rhombohedral Al$_{2}$Ti$_{5}$V in R-3m / HISS / mean density of states in a window of roughly ±0.2 eV centred on E$_{F}$: 0.328 states/eV per atom / spin polarization near the Fermi level: -16.31 % / largest atomic spin magnetic moment: 2.539 μB
tetragonal Al$_{2}$NiIr$_{2}$MnHf$_{2}$ in P-4m2 / DFT-PBEsol / mean density of states in a window of roughly ±0.2 eV centred on E$_{F}$: 0.512 states/eV per atom / Voigt–Reuss–Hill shear modulus: 83.82 GPa / Hill Young's modulus E$_{H}$: 221.7 GPa / elastic stiffness coefficient c$_{11}$: 334.2 GPa / elastic stiffness coefficient c$_{12}$: 122.6 GPa / elastic stiffness coefficient c$_{13}$: 167.4 GPa